DFT results

[DFT (r2SCAN)] Hg2ZnSSe2 in #44 (remark: without LO-TO splitting): top zone-centre optical mode = 259 1/cm
[DFT (r2SCAN)] In3AlNP3 in #8, +1.8% shear strain between [001] and [010] (remark: without LO-TO splitting): top zone-centre optical mode = 491 1/cm
[PET-MAD-S 1.6 (machine-learned potential)] Si3Ge2Sn in #119, -3.6% uniaxial strain along [001] (remark: without LO-TO splitting): top zone-centre optical mode = 465 1/cm
[rev-vdW-DF2] MgGa2Se4 in #166 (remark: without LO-TO splitting): top zone-centre optical mode = 310 1/cm